According to r2SCAN, He migration by the interstitial mechanism in TiSi2 [Cmcm] (at the highest saddle for diffusion along [001], He next to 2 Ti and 4 Si) has a shortest He-Ti interatomic distance of 1.81 Å, a shortest He-Si interatomic distance of 2.26 Å, a shortest distance from He to any Ti site of the undistorted host lattice of 1.66 Å and a site-to-site distance d for the He jump of 1.77 Å.
At the r2SCAN level, the helium interstitial (He(i)) in Ti2N [P42/mnm, no. 136] (alternative low-energy configuration, He coordinated to 4 Ti and 4 N, 1.93 Å from the closest Ti site of the defect-free lattice) shows a shortest He-Ti interatomic distance of 2.06 Å and a shortest He-N interatomic distance of 2.56 Å.